With r2SCAN+U, we obtain for the beta-BiFeO3(110) surface in Pnma a surface energy σ of 0.9 J/m^2.
In experiments on InLiS2 (Pna21), the density is 3.44 g/cm³ (single crystal, annealed, rose-coloured). Calculations on InLiS2 in Pna2_1 with r2SCAN yield a density of 3.37 g/cm^3, a decomposition energy ΔEd (compound minus competing phases) of -63 meV per atom and a cohesion energy of 3.61 eV atom⁻¹.
With r2SCAN+rVV10, we obtain for Mg3Se4 in P2_12_12 a net magnetization of 0.0 Bohr magnetons per atom.
Calculations on C3Nb2Ti in I4_1/amd with r2SCAN yield a density of 6.85 g/cm^3, a decomposition energy ΔEd (compound minus competing phases) of -2 meV per atom, a cohesion energy of 7.51 eV atom⁻¹ and a N(EF) of 0.30 per eV per atom.
Calculations on N3ScZr2 in P-3m1 (spin-orbit: if heavy) with r2SCAN yield a 300 K resistivity of 8-nm-wide square nanowires from r2SCAN, corrected for spin-orbit interaction where applicable of 25.5 micro-ohm cm.
Calculations on HgMg2Te3 in I-4m2 with HSE06 yield a calculated electronic band gap of 1.8 eV.
Calculations on LuSe2 in P2_1/c with r2SCAN yield a width of the spectral range with hyperbolic behavior of 0.00 eV, a chroma of 18, a CIELAB lightness of 71, a color coordinate a* of 0.00, a yellowness (b*) of 18 and a solar absorptance of a flat surface of 54 %.
With Boltzmann equation in r2SCAN+U, we obtain for BaFFeKO5W in C2 (temperature: 300) a r2SCAN+U BTE mode-averaged phonon linewidth normalized by frequency at room temperature of 2.40 % and a κC/(κP + κC) at room temperature (r2SCAN+U phonon BTE) of 8.69 %.